Simulation summary

Q: What does r2SCAN+rVV10 give for Cs₂MgCl₄ [Pnma, #62]?
A: The mean on-site interatomic force constant (IFC) for Cs is 26 N/m, the mean on-site interatomic force constant (IFC) for Mg is 150 N/m and the mean on-site interatomic force constant (IFC) for Cl is 56 N/m.

Q: What does r2SCAN + SOC give for conduction electrons in Mg₂Si₅N₈ [Cc, #9]?
A: The maximum PF/τ at room temperature is 2.7 ×10¹⁰ W/(m K² s), the maximum PF/τ at 600 K is 7.3 ×10¹⁰ W/(m K² s) and the maximum PF/τ at 900 K is 13 ×10¹⁰ W/(m K² s).